DFT results

When Sn₁₉.₈Ge₉.₆In₄.₈O₆₅.₉ glass is calculated with r2SCAN+rVV10 (remark: a learned potential made the glass), the mass density (ρ) is 6.002 g/cm3, the modulus of elasticity is 106 GPa, the mean coordination of the cations is 5.49, the mean bond length is 2.018 Å and the energy of formation from the elements is -1.73 eV atom⁻¹. When In₁₄.₁Si₉.₄Sn₉.₄Ga₃.₃O₆₃.₈ glass is calculated with r2SCAN+rVV10 (remark: a learned potential made the glass), the mass density (ρ) is 5.578 g/cm3, the modulus of elasticity is 105 GPa, the mean coordination of the cations is 5.22, the mean bond length is 2.011 Å and the energy of formation from the elements is -2.11 eV atom⁻¹. We ran r2SCAN+rVV10 on amorphous Hf83Sr9Si8 oxynitride with 47% N (remark: a learned potential made the glass) and found that its mass density (ρ) is 8.903 g/cm3, its modulus of elasticity is 142 GPa, its mean coordination of the cations is 5.74, its mean bond length is 2.162 Å and its energy of formation from the elements is -2.66 eV atom⁻¹. We ran r2SCAN+rVV10 on Ta₁₆.₅Hf₈.₆Si₅.₅O₆₉.₄ glass (remark: a learned potential made the glass) and found that its mass density (ρ) is 6.924 g/cm3, its modulus of elasticity is 91.0 GPa, its mean coordination of the cations is 5.41, its mean bond length is 1.953 Å and its energy of formation from the elements is -3.17 eV atom⁻¹. When amorphous Ti51Mg49 oxide is calculated with r2SCAN+rVV10 (remark: a learned potential made the glass), the mass density (ρ) is 3.595 g/cm3, the modulus of elasticity is 122 GPa, the mean coordination of the cations is 5.40, the mean bond length is 1.987 Å and the energy of formation from the elements is -3.19 eV atom⁻¹. We ran r2SCAN+rVV10 on arsenic-selenium glass (16 at.% As and 84 at.% Se) (remark: a learned potential made the glass) and found that its mass density (ρ) is 4.294 g/cm3, its modulus of elasticity is 13.5 GPa and its average CN is 2.15. We ran r²SCAN on non-crystalline cobalt-nickel-hafnium (63 at.% Co, 23 at.% Ni and 14 at.% Hf) (remark: a learned potential made the glass) and found that its mass density (ρ) is 10.29 g/cm3, its average CN is 12.4, its mean bond length is 2.582 Å and its energy of formation from the elements is -0.0550 eV atom⁻¹. When germanium-selenium glass (33 at.% Ge and 67 at.% Se) is calculated with r2SCAN+rVV10 (remark: a learned potential made the glass), the mass density (ρ) is 4.083 g/cm3, the modulus of elasticity is 15.2 GPa, the average CN is 2.66, the mean bond length is 2.381 Å and the energy of formation from the elements is -0.191 eV atom⁻¹. When Zr₁₈.₅Hf₁₇.₇O₄₆.₆N₁₇.₂ glass is calculated with r2SCAN+rVV10 (remark: a learned potential made the glass), the mass density (ρ) is 7.758 g/cm3, the modulus of elasticity is 167 GPa, the mean coordination of the cations is 6.30, the mean bond length is 2.146 Å and the energy of formation from the elements is -3.13 eV atom⁻¹. When Hf₁₂.₂La₁₂.₂Ta₉.₅O₆₆.₂ glass is calculated with r2SCAN+rVV10 (remark: a learned potential made the glass), the mass density (ρ) is 7.812 g/cm3, the modulus of elasticity is 98.8 GPa, the mean coordination of the cations is 6.51, the mean bond length is 2.244 Å and the energy of formation from the elements is -3.57 eV atom⁻¹. We ran r2SCAN+rVV10 on B₂₂Si₈.₉K₆.₁Al₃.₇O₅₉.₃ glass (remark: a learned potential made the glass) and found that its mass density (ρ) is 2.142 g/cm3, its modulus of elasticity is 33.1 GPa, its mean coordination of the cations is 4.08, its mean bond length is 1.897 Å and its energy of formation from the elements is -2.70 eV atom⁻¹. When Si₂₈.₅Ba₁₀.₆O₄₇.₅N₁₃.₄ glass is calculated with r2SCAN+rVV10 (remark: a learned potential made the glass), the mass density (ρ) is 3.581 g/cm3, the modulus of elasticity is 74.2 GPa, the mean coordination of the cations is 4.94, the mean bond length is 2.144 Å and the energy of formation from the elements is -2.64 eV atom⁻¹. When amorphous As18Ge16Se55Te11 is calculated with r2SCAN+rVV10 (remark: a learned potential made the glass), the mass density (ρ) is 4.502 g/cm3, the modulus of elasticity is 16.8 GPa, the average CN is 2.51, the mean bond length is 2.441 Å and the energy of formation from the elements is -0.0989 eV atom⁻¹. When Hf₂₀Mg₇.₃La₅.₈Sr₅.₄O₆₁.₅ glass is calculated with r2SCAN+rVV10 (remark: a learned potential made the glass), the mass density (ρ) is 7.273 g/cm3, the modulus of elasticity is 114 GPa, the mean coordination of the cations is 6.05, the mean bond length is 2.227 Å and the energy of formation from the elements is -3.56 eV atom⁻¹. We ran r2SCAN+rVV10 on Nb₁₇.₆Ti₉.₁Ge₃.₆O₆₉.₆ glass (remark: a learned potential made the glass) and found that its mass density (ρ) is 4.192 g/cm3, its modulus of elasticity is 79.3 GPa, its mean coordination of the cations is 5.45, its mean bond length is 1.930 Å and its energy of formation from the elements is -2.84 eV atom⁻¹. We ran r2SCAN+rVV10 on Hf₁₂Y₁₁.₃La₁₀.₁Si₅.₄O₄₉.₅N₁₁.₆ glass (remark: a learned potential made the glass) and found that its mass density (ρ) is 6.493 g/cm3, its modulus of elasticity is 99.0 GPa, its mean coordination of the cations is 5.90, its mean bond length is 2.251 Å and its energy of formation from the elements is -3.25 eV atom⁻¹. When non-crystalline nickel-cobalt-tantalum (60 at.% Ni, 21 at.% Co and 19 at.% Ta) is calculated with r²SCAN (remark: a learned potential made the glass), the mass density (ρ) is 11.35 g/cm3, the average CN is 12.3, the mean bond length is 2.565 Å and the energy of formation from the elements is -0.0520 eV atom⁻¹. We ran r2SCAN+rVV10 on germanium-antimony-tellurium-selenium glass (17 at.% Ge, 50 at.% Sb, 24 at.% Te and 9 at.% Se) (remark: a learned potential made the glass) and found that its mass density (ρ) is 5.818 g/cm3, its modulus of elasticity is 29.2 GPa, its average CN is 3.00, its mean bond length is 2.787 Å and its energy of formation from the elements is 0.0527 eV atom⁻¹. When silicon-arsenic-antimony-selenium glass (37 at.% Si, 28 at.% As, 5 at.% Sb and 30 at.% Se) is calculated with r2SCAN+rVV10 (remark: a learned potential made the glass), the mass density (ρ) is 3.795 g/cm3, the modulus of elasticity is 32.7 GPa, the average CN is 3.07, the mean bond length is 2.389 Å and the energy of formation from the elements is -0.109 eV atom⁻¹. When amorphous Si38Y34Al28 oxide is calculated with r2SCAN+rVV10 (remark: a learned potential made the glass), the mass density (ρ) is 3.620 g/cm3, the modulus of elasticity is 104 GPa, the mean coordination of the cations is 4.99, the mean bond length is 1.983 Å and the energy of formation from the elements is -3.36 eV atom⁻¹. We ran r2SCAN+rVV10 on Zr₂₂Hf₁₃.₅O₅₁.₆N₁₂.₉ glass (remark: a learned potential made the glass) and found that its mass density (ρ) is 7.162 g/cm3, its modulus of elasticity is 145 GPa, its mean coordination of the cations is 6.23, its mean bond length is 2.135 Å and its energy of formation from the elements is -3.25 eV atom⁻¹. When Si₂₃.₆P₈.₃O₆₈.₁ glass is calculated with r2SCAN+rVV10 (remark: a learned potential made the glass), the mass density (ρ) is 2.303 g/cm3, the modulus of elasticity is 61.8 GPa, the mean coordination of the cations is 4.03, the mean bond length is 1.602 Å and the energy of formation from the elements is -2.76 eV atom⁻¹. When germanium-arsenic-selenium glass (22 at.% Ge, 47 at.% As and 31 at.% Se) is calculated with r2SCAN+rVV10 (remark: a learned potential made the glass), the mass density (ρ) is 4.677 g/cm3, the modulus of elasticity is 27.5 GPa, the average CN is 2.92, the mean bond length is 2.454 Å and the energy of formation from the elements is -0.0139 eV atom⁻¹. We ran r2SCAN+rVV10 on Sn₂₁.₇Si₉.₃Zn₃.₄O₆₅.₅ glass (remark: a learned potential made the glass) and found that its mass density (ρ) is 5.238 g/cm3, its modulus of elasticity is 96.7 GPa, its mean coordination of the cations is 5.12, its mean bond length is 1.964 Å and its energy of formation from the elements is -2.02 eV atom⁻¹.